Calculated properties

formula & symmetry & theory & mean electron effective mass [electron masses] \\
\hline
InGa3Al2N6 & Cm & rSCAN & 0.22 \\